Calculated properties

formula & system & method & remark & adsorption energy relative to the isolated gas-phase atom (positive = exothermic) [eV] \\
\hline
a single Ni adatom on α-cristobalite SiO2(101) with 4.9 single silanols per nm² & unreacted with the surface & rev-vdW-DF2 & the same calculation in r2SCAN+rVV10 missed its lab check; the program warned about an electronic state & 1.50 \\
isolated Ta adatom on the bare TiN(100) surface & adsorbed without reacting with the surface & PBEsol & the same calculation in r2SCAN+rVV10 missed its lab check & 4.73 \\
Ag_1 on Ru(0001) & adsorbed without reacting with the surface & RPBE & the same calculation in r2SCAN+rVV10 missed its lab check & 2.14 \\
a single Mo adatom on fluorinated α-Al2O3(0001), with 15.3 bridging F per nm² & unreacted with the surface & r2SCAN+rVV10 & this method missed its lab check & 0.15 \\
Ir_1 on Co(0001) & adsorbed without reacting with the surface & RPBE & the same calculation in r2SCAN+rVV10 missed its lab check & 4.98 \\
In_1 on Cu(111) & adsorbed without reacting with the surface & PBEsol & the same calculation in r2SCAN+rVV10 missed its lab check & 2.91 \\
W/NiSi(010) (single adatom, clean surface, Pnma setting with b shortest) & including reactive configurations with the surface & RPBE & the same calculation in r2SCAN+rVV10 missed its lab check; it reacts with the surface, and a lower structure may well be missing; the thin slab distorts; the surface is metastable, as it has a lower form & 6.33 \\
Bi_1 on W(110) & adsorbed without reacting with the surface & PBEsol & the same calculation in r2SCAN+rVV10 missed its lab check & 4.64 \\
isolated Pt atom on H–Si(111) with one H bonded to every outermost Si atom & including reactive configurations with the surface & HSE06+D3(BJ)//r2SCAN+rVV10 & the same calculation in r2SCAN+rVV10 missed its lab check; it reacts with the surface, and a lower structure may well be missing & 4.29 \\
Rh/c-TaN(100) (single adatom, clean distorted surface) & adsorbed without reacting with the surface & PBEsol & the same calculation in r2SCAN+rVV10 missed its lab check; a soft, vacancy-free slab, unlike the real crystal & 5.24 \\
single Ru adatom on bare rutile TiO2(110) & adsorbed without reacting with the surface & PBEsol & the same calculation in r2SCAN+rVV10 missed its lab check; depends on the slab's thickness & 3.31 \\
Cu on 1L 1T-HfS2 (one adsorbed atom) & adsorbed without reacting with the surface & HSE06+D3(BJ)//r2SCAN+rVV10 & the same calculation in r2SCAN+rVV10 missed its lab check; the program warned about an electronic state & 2.43 \\
In monomer on monolayer MoS2 & adsorbed without reacting with the surface & r2SCAN+rVV10 & this method missed its lab check & 1.34 \\
a single Ir adatom on monolayer h-BN & unreacted with the surface & PBEsol & the same calculation in r2SCAN+rVV10 missed its lab check & 1.63 \\
isolated Pd adatom on the bare AlN(10-10) surface & adsorbed without reacting with the surface & rev-vdW-DF2 & the same calculation in r2SCAN+rVV10 missed its lab check & 2.83 \\
a single Ir adatom on Ge(100)-(2×1), with one H on each dimer atom & including any reaction with the surface & PBEsol & the same calculation in r2SCAN+rVV10 missed its lab check; it reacts with the surface, and a lower structure may well be missing & 6.22 \\